{"compound": "barium gallium germanide (BaGaGe)", "space_group": "P-6m2", "method": "HISS+SOC", "remark": "doubtful: the cell and its end members may not have kept one structure", "energy of mixing from BaGa2 and BaGe2 in the P6/mmm structure [meV/atom]": -109.4}
{"compound": "Ba4GaGe7", "space_group": "P-6m2", "method": "HSE06", "remark": "doubtful: the cell and its end members may not have kept one structure", "energy of mixing from BaGa2 and BaGe2 in the P6/mmm structure [meV/atom]": -17.60}